| formula | space group | functional | result |
|---|---|---|---|
| tetragonal AlZn₄Ag₃Ca₂ | No. 115 | r2SCAN | Al quadrupolar coupling constant CQ (absolute value) 3.85 MHz; maximum aluminum nuclear quadrupole resonance (NQR) frequency 1.15 MHz |
| PtGaTaO6 | P42nm | r2SCAN | Ta quadrupolar coupling constant CQ (absolute value) 1107 MHz; maximum tantalum nuclear quadrupole resonance (NQR) frequency 225 MHz |
| orthorhombic ZnLiP₃O₉ | No. 19 | r2SCAN | Zn quadrupolar coupling constant CQ (absolute value) 4.01 MHz; maximum zinc nuclear quadrupole resonance (NQR) frequency 1.09 MHz |
| tetragonal AlGa₃Ag₄La₂ | No. 115 | r2SCAN | Al quadrupolar coupling constant CQ (absolute value) 6.24 MHz; maximum aluminum nuclear quadrupole resonance (NQR) frequency 1.87 MHz |
| tetragonal AlZn₂IrBa | No. 123 | r2SCAN | Zn quadrupolar coupling constant CQ (absolute value) 48.8 MHz; maximum zinc nuclear quadrupole resonance (NQR) frequency 14.6 MHz; Al-site Vzz -8.01 ×10²¹ V/m²; Al quadrupolar asymmetry parameter ηQ 0.00; Al quadrupolar coupling constant CQ (absolute value) 28.4 MHz; maximum aluminum nuclear quadrupole resonance (NQR) frequency 8.52 MHz |
| orthorhombic Al₁₀Ru₂La | No. 63 | r2SCAN | Ru quadrupolar coupling constant CQ (absolute value) 30.6 MHz; maximum ruthenium nuclear quadrupole resonance (NQR) frequency 8.82 MHz |
| monoclinic ZnCu₃Ba₂F₁₄ | No. 15 | r2SCAN | Zn quadrupolar coupling constant CQ (absolute value) 12.4 MHz; maximum zinc nuclear quadrupole resonance (NQR) frequency 3.48 MHz |
| double perovskite TaScSr₂O₆ | No. 14 | r2SCAN | Sc quadrupolar coupling constant CQ (absolute value) 1.77 MHz; maximum scandium nuclear quadrupole resonance (NQR) frequency 0.365 MHz; Ta-site Vzz 2.00 ×10²¹ V/m²; Ta quadrupolar asymmetry parameter ηQ 0.64; Ta quadrupolar coupling constant CQ (absolute value) 153 MHz; maximum tantalum nuclear quadrupole resonance (NQR) frequency 31.4 MHz |
| α-VSr₂O₄ | No. 139 | r²SCAN+U | V quadrupolar coupling constant CQ (absolute value) 7.25 MHz; maximum vanadium nuclear quadrupole resonance (NQR) frequency 1.55 MHz |
| Sr3TiTaO7 | Imm2 | r²SCAN+U | Ta quadrupolar coupling constant CQ (absolute value) 399 MHz; maximum tantalum nuclear quadrupole resonance (NQR) frequency 81.2 MHz |
| monoclinic VOF | No. 14 | r²SCAN+U | O quadrupolar coupling constant CQ (absolute value) 0.947 MHz; maximum oxygen nuclear quadrupole resonance (NQR) frequency 0.251 MHz; F-site Vzz -7.45 ×10²¹ V/m²; F quadrupolar asymmetry parameter ηQ 0.50 |
| orthorhombic CoCaN₃ | No. 51 | r2SCAN | Co quadrupolar coupling constant CQ (absolute value) 64.4 MHz; maximum cobalt nuclear quadrupole resonance (NQR) frequency 13.5 MHz |
| orthorhombic NiTaP | No. 62 | r2SCAN | Ni quadrupolar coupling constant CQ (absolute value) 6.51 MHz; maximum nickel nuclear quadrupole resonance (NQR) frequency 3.36 MHz; P-site Vzz 2.75 ×10²¹ V/m²; P quadrupolar asymmetry parameter ηQ 0.02 |
| tetragonal VMnMg₁₄O₁₆ | No. 123 | r²SCAN+U | V quadrupolar coupling constant CQ (absolute value) 0.801 MHz; maximum vanadium nuclear quadrupole resonance (NQR) frequency 0.172 MHz |
| orthorhombic AlNiMg | No. 74 | r2SCAN | Ni quadrupolar coupling constant CQ (absolute value) 14.3 MHz; maximum nickel nuclear quadrupole resonance (NQR) frequency 7.23 MHz; Al-site Vzz -2.71 ×10²¹ V/m²; Al quadrupolar asymmetry parameter ηQ 0.43; Al quadrupolar coupling constant CQ (absolute value) 9.62 MHz; maximum aluminum nuclear quadrupole resonance (NQR) frequency 2.79 MHz |
| tetragonal Sn₅PdLa | No. 123 | r2SCAN | Pd quadrupolar coupling constant CQ (absolute value) 3.03 MHz; maximum palladium nuclear quadrupole resonance (NQR) frequency 0.909 MHz |
| rhombohedral TcGd₆O₁₂ | No. 148 | r2SCAN | Tc quadrupolar coupling constant CQ (absolute value) 37.6 MHz; maximum technetium nuclear quadrupole resonance (NQR) frequency 6.26 MHz |
| tetragonal BiNiMgLa₂ | No. 123 | r²SCAN+rVV10 | Mg quadrupolar coupling constant CQ (absolute value) 26.1 MHz; maximum magnesium nuclear quadrupole resonance (NQR) frequency 7.82 MHz; Ni-site Vzz -16.4 ×10²¹ V/m²; Ni quadrupolar asymmetry parameter ηQ 0.00; Ni quadrupolar coupling constant CQ (absolute value) 64.4 MHz; maximum nickel nuclear quadrupole resonance (NQR) frequency 32.2 MHz |
| KBaMnO4 | Pnma | r²SCAN+U | Ba quadrupolar coupling constant CQ (absolute value) 58.9 MHz; maximum barium nuclear quadrupole resonance (NQR) frequency 32.0 MHz; Mn-site Vzz 0.49 ×10²¹ V/m²; Mn quadrupolar asymmetry parameter ηQ 0.97; Mn quadrupolar coupling constant CQ (absolute value) 3.95 MHz; maximum manganese nuclear quadrupole resonance (NQR) frequency 1.05 MHz |
| orthorhombic ZnCa₂As₂ | No. 72 | r2SCAN | Zn quadrupolar coupling constant CQ (absolute value) 2.98 MHz; maximum zinc nuclear quadrupole resonance (NQR) frequency 0.848 MHz; As-site Vzz -8.76 ×10²¹ V/m²; As quadrupolar asymmetry parameter ηQ 0.56; As quadrupolar coupling constant CQ (absolute value) 65.9 MHz; maximum arsenic nuclear quadrupole resonance (NQR) frequency 34.6 MHz |
| CaMgF4 | P4/nbm | r2SCAN | Mg quadrupolar coupling constant CQ (absolute value) 6.40 MHz; maximum magnesium nuclear quadrupole resonance (NQR) frequency 1.92 MHz; F-site Vzz 2.11 ×10²¹ V/m²; F quadrupolar asymmetry parameter ηQ 0.73 |
| tetragonal Pt₃MgLa₂Si₄ | No. 115 | r2SCAN | Mg quadrupolar coupling constant CQ (absolute value) 4.01 MHz; maximum magnesium nuclear quadrupole resonance (NQR) frequency 1.20 MHz |
| trigonal Ga₂Pd₂MgCa | No. 164 | r2SCAN | Mg quadrupolar coupling constant CQ (absolute value) 4.92 MHz; maximum magnesium nuclear quadrupole resonance (NQR) frequency 1.47 MHz; Pd-site Vzz 3.15 ×10²¹ V/m²; Pd quadrupolar asymmetry parameter ηQ 0.00; Pd quadrupolar coupling constant CQ (absolute value) 50.3 MHz; maximum palladium nuclear quadrupole resonance (NQR) frequency 15.1 MHz |
| Ba2In6Ge3 | P-62m | r2SCAN | Ge quadrupolar coupling constant CQ (absolute value) 34.6 MHz; maximum germanium nuclear quadrupole resonance (NQR) frequency 5.45 MHz |